When TmCo2B2C (I4/mmm) is calculated with r2SCAN meta-GGA, the quadrupole coupling size (B) is 1.12 MHz, the highest NQR line (B) is 0.559 MHz, the field gradient Vzz (C) is -1.39 ×10²¹ V/m² and the field gradient's asymmetry (C) is 0.00. We ran r2SCAN+U+rVV10 on Rb2LiCrBr6 (P-3m1) and found that its quadrupole coupling size (Li) is 0.026 MHz, its highest NQR line (Li) is 0.013 MHz, its field gradient Vzz (Cr) is -0.021 ×10²¹ V/m², its field gradient's asymmetry (Cr) is 0.20, its quadrupole coupling size (Cr) is 0.075 MHz and its highest NQR line (Cr) is 0.038 MHz. We ran r2SCAN+rVV10 on Ag3ReBr2Cl6 (C2/m) and found that its quadrupole coupling size (Br) is 183 MHz and its highest NQR line (Br) is 98.1 MHz. We ran r2SCAN meta-GGA on LaNiRhGaSb (P4/nmm) and found that its quadrupole coupling size (Ni) is 2.17 MHz, its highest NQR line (Ni) is 1.09 MHz, its field gradient Vzz (Rh) is -2.49 ×10²¹ V/m², its field gradient's asymmetry (Rh) is 0.00, its field gradient Vzz (Ga) is 6.26 ×10²¹ V/m² and its field gradient's asymmetry (Ga) is 0.00. When VCrC (Fdd2) is calculated with r2SCAN meta-GGA, the quadrupole coupling size (Cr) is 12.8 MHz, the highest NQR line (Cr) is 7.32 MHz, the field gradient Vzz (C) is -0.57 ×10²¹ V/m² and the field gradient's asymmetry (C) is 0.58. When CaMgRh (Imma) is calculated with r2SCAN meta-GGA, the quadrupole coupling size (Mg) is 12.4 MHz, the highest NQR line (Mg) is 3.41 MHz, the field gradient Vzz (Rh) is -11.2 ×10²¹ V/m² and the field gradient's asymmetry (Rh) is 0.74. When Nb2Po4OCl10 (P-1) is calculated with r2SCAN+rVV10, the quadrupole coupling size (O) is 0.604 MHz and the highest NQR line (O) is 0.178 MHz. We ran r2SCAN meta-GGA on SrCo2Al9 (P6/mmm) and found that its quadrupole coupling size (Co) is 27.6 MHz and its highest NQR line (Co) is 5.92 MHz. We ran r2SCAN meta-GGA on La2Rh3InAs4 (P-4m2) and found that its quadrupole coupling size (In) is 62.5 MHz and its highest NQR line (In) is 10.4 MHz. We ran r2SCAN meta-GGA on Mg3CoAl3Ge2 (P-62m) and found that its quadrupole coupling size (Co) is 49.4 MHz, its highest NQR line (Co) is 10.6 MHz, its field gradient Vzz (Al) is -1.64 ×10²¹ V/m², its field gradient's asymmetry (Al) is 0.84, its quadrupole coupling size (Al) is 5.81 MHz and its highest NQR line (Al) is 1.58 MHz. When MgPd5In2 (I4/mmm) is calculated with r2SCAN meta-GGA, the quadrupole coupling size (In) is 32.9 MHz and the highest NQR line (In) is 5.48 MHz. We ran r2SCAN meta-GGA on LaZnSbO (R-3m) and found that its quadrupole coupling size (Zn) is 8.13 MHz, its highest NQR line (Zn) is 2.44 MHz, its field gradient Vzz (Sb) is 3.98 ×10²¹ V/m², its field gradient's asymmetry (Sb) is 0.00, its quadrupole coupling size (Sb) is 52.3 MHz and its highest NQR line (Sb) is 15.7 MHz. We ran r2SCAN meta-GGA on Hf3NiRhPdAl3 (P-6) and found that its quadrupole coupling size (Ni) is 14.5 MHz, its highest NQR line (Ni) is 7.25 MHz, its field gradient Vzz (Rh) is 17.9 ×10²¹ V/m², its field gradient's asymmetry (Rh) is 0.00, its field gradient Vzz (Pd) is 15.0 ×10²¹ V/m² and its field gradient's asymmetry (Pd) is 0.00. When SrCeCuSeS2 (Cmcm) is calculated with r2SCAN meta-GGA, the quadrupole coupling size (Cu) is 10.4 MHz, the highest NQR line (Cu) is 5.72 MHz, the field gradient Vzz (Se) is -9.26 ×10²¹ V/m², the field gradient's asymmetry (Se) is 0.85, the field gradient Vzz (S) is 4.81 ×10²¹ V/m² and the field gradient's asymmetry (S) is 0.00. We ran r2SCAN meta-GGA on CaPd2Sn2 (C2/m) and found that its quadrupole coupling size (Pd) is 91.6 MHz, its highest NQR line (Pd) is 25.3 MHz, its field gradient Vzz (Sn) is 14.9 ×10²¹ V/m² and its field gradient's asymmetry (Sn) is 0.00. We ran r2SCAN meta-GGA on SrNi2In3 (Cmcm) and found that its quadrupole coupling size (Ni) is 5.85 MHz and its highest NQR line (Ni) is 2.93 MHz. We ran r2SCAN+rVV10 on CsLiSnCl4 (P2_1/m) and found that its quadrupole coupling size (Li) is 0.134 MHz, its highest NQR line (Li) is 0.071 MHz, its field gradient Vzz (Sn) is -13.8 ×10²¹ V/m² and its field gradient's asymmetry (Sn) is 0.02. When La2MnAgC (P4/mmm) is calculated with r2SCAN meta-GGA, the quadrupole coupling size (Mn) is 158 MHz, the highest NQR line (Mn) is 47.5 MHz, the field gradient Vzz (Ag) is 1.46 ×10²¹ V/m², the field gradient's asymmetry (Ag) is 0.00, the field gradient Vzz (C) is -1.33 ×10²¹ V/m² and the field gradient's asymmetry (C) is 0.00. We ran r2SCAN meta-GGA on TaMoAu (P2_1/m) and found that its quadrupole coupling size (Mo) is 0.419 MHz and its highest NQR line (Mo) is 0.121 MHz. When BaSrCd2F8 (I-4) is calculated with r2SCAN meta-GGA, the quadrupole coupling size (Sr) is 12.2 MHz and the highest NQR line (Sr) is 2.04 MHz. When SrB2S3O13 (Pnma) is calculated with r2SCAN meta-GGA, the quadrupole coupling size (B) is 0.686 MHz and the highest NQR line (B) is 0.348 MHz. When RbThReN4 (P2_1/m) is calculated with r2SCAN meta-GGA, the quadrupole coupling size (Th) is 2328 MHz, the highest NQR line (Th) is 641 MHz, the field gradient Vzz (Re) is -30.7 ×10²¹ V/m², the field gradient's asymmetry (Re) is 0.39, the quadrupole coupling size (Re) is 1441 MHz and the highest NQR line (Re) is 420 MHz. We ran r2SCAN meta-GGA on Ca2LaAl (P4mm) and found that its quadrupole coupling size (Al) is 3.96 MHz and its highest NQR line (Al) is 1.19 MHz. We ran r2SCAN meta-GGA on CsSr2BiO5 (Immm) and found that its quadrupole coupling size (Sr) is 33.0 MHz, its highest NQR line (Sr) is 5.49 MHz, its field gradient Vzz (Bi) is 32.1 ×10²¹ V/m², its field gradient's asymmetry (Bi) is 0.57, its quadrupole coupling size (Bi) is 328 MHz and its highest NQR line (Bi) is 53.2 MHz.